According to rev-vdW-DF2, subsurface fluorine occupying an interstitial position in Mo(111) (least strongly bound atom of the F adlayer (9.7 nm⁻², 5 per cell), lowest-energy site at a depth of up to 2.15 Å, other adatoms remaining on the surface) (remark: metastable, as a structure with another adatom moved lies lower) has a maximum host-atom displacement induced by all F atoms in the cell of 0.74 angstrom and a host-lattice strain energy per cell due to all F atoms of 2.66 eV.
At the rev-vdW-DF2 level, interstitial phosphorus just below the silicon-terminated (011) surface of PtSi (lattice parameters ordered b < a < c, 1.3 atoms nm⁻² P, minimum-energy site 2.37–4.73 Å into the slab) (remark: metastable, as a structure with a displaced host atom lies lower) shows a maximum host-atom displacement of 0.95 angstrom and a strain energy in the host matrix of 3.25 eV.
At the rev-vdW-DF2 level, the O penetration TS at IrAl(110) (Al/Ir-terminated) (O overlayer of 5.9 nm⁻² (3/cell), least-bound adatom between its lowest-energy sites at depth ≤ 2.15 Å and at 2.15–4.3 Å, the rest remaining on the surface) (remark: the saddle leads to a state with another adatom moved) shows a maximum host-atom displacement induced by all O atoms in the cell of 0.79 angstrom and a host-lattice strain energy per cell due to all O atoms of 3.72 eV.
According to rev-vdW-DF2, interstitial nitrogen just below the silicon-terminated (10-12) surface of TaSi2 (N adlayer at 9.8 at./nm² (10 at./cell), most weakly held atom buried at its energetically preferred site 2.15–4.3 Å down, rest of the layer still on the surface) (remark: the layer reconstructs the surface, and other reconstructions may be lower) has a maximum host-atom displacement induced by all N atoms in the cell of 1.46 angstrom and a host-lattice strain energy per cell due to all N atoms of 8.59 eV.
According to rev-vdW-DF2, surface-bound atomic boron on rhodium (100) (1.7 B atoms per nm², energetically preferred site) has a maximum host-atom displacement of 0.14 angstrom and a strain energy in the host matrix of 0.31 eV.
According to rev-vdW-DF2, subsurface interstitial S under the Co/Si-terminated CoSi2(110) surface (1.2 S atoms/nm², most stable site 2.15 to 4.3 Å deep) (remark: a host atom moved far off its site) has a maximum host-atom displacement of 1.24 angstrom and a strain energy in the host matrix of 3.19 eV.
At the rev-vdW-DF2 level, the O penetration TS at TiSi(210) (Si/Ti-terminated) (axes b < c < a, 1.0 O atoms/nm², between its most stable site up to 2.15 Å deep and that 2.15 to 4.3 Å deep) shows a maximum host-atom displacement of 0.58 angstrom and a strain energy in the host matrix of 1.44 eV.
At the rev-vdW-DF2 level, interstitial fluorine just below the scandium-terminated (010) surface of ScSi (axes c < a < b, the most weakly bound atom of an adsorbed layer of 5.2 F atoms/nm² (3 per cell), with the others left on the surface, most stable site up to 2.15 Å deep) shows a maximum host-atom displacement induced by all F atoms in the cell of 0.53 angstrom and a host-lattice strain energy per cell due to all F atoms of 2.01 eV.